According to HISS, indium vacancy with 3 incorporated hydrogen atoms near the interface of amorphous Al₂O₃ on amorphous In₃GaZn₂O₈ (2.3 Å into the amorphous In3GaZn2O8 from interface 1) (remark: one site in one model; includes a wider rearrangement of the stack; not checked against measurements) has an energy released on binding 3 free H atoms at constant charge +2 of 13.94 eV, a total energy gain from adding 3 free H atoms, with the Fermi level at the top of the valence band of amorphous In₃GaZn₂O₈ of 16.12 eV and a binding energy of 3 H relative to free atoms (positive = bound), with the Fermi level at the conduction band minimum of amorphous In₃GaZn₂O₈ of 11.50 eV.

According to HISS, a Ga vacancy with added 3 H near the interface of amorphous SiO2 on amorphous InGaZnO4 (model 2) (2.4 Å into the amorphous InGaZnO4 from interface 1) (remark: one site in one model; includes a wider rearrangement of the stack; an unsure charge correction; not checked against measurements) has a total energy gain from adding 3 free H atoms, with the Fermi level at the top of the valence band of amorphous InGaZnO₄ of 16.97 eV.

According to DFT-r2SCAN, a near-interfacial (V_In + 3 H) defect in the a-Al₂O₃/bixbyite In₂O₃(001) heterostructure (3.7 Å into the bixbyite In2O3 from interface 1) (remark: one site in one model; not checked against measurements) has an energy released on binding 3 free H atoms at constant charge 0 of 15.02 eV, a binding energy (positive if bound) relative to 3 free H atoms (Fermi level at the VBM of bixbyite In2O3) of 15.02 eV, a binding energy (positive if bound) relative to 3 free H atoms (Fermi level at mid-gap of bixbyite In2O3) of 15.02 eV and a binding energy (positive if bound) relative to 3 free H atoms (Fermi level at the CBM of bixbyite In2O3) of 13.15 eV.